Simulation summary

Crystal & Symmetry & Theory & Remark & Top optical phonon [cm⁻¹] \\
\hline
cubic NbCu$_3$ & Pm-3m, no. 221 & MACE-MPA-0 (machine-learned potential) & without LO-TO splitting & 174 \\